DFT results

When HfZrTi4N6 (C2) ([001], [010] shear strain component = +2.25%) is calculated with rev-vdW-DF2, the density of states within about 0.4 eV of the Fermi energy is 0.410 states/eV per atom.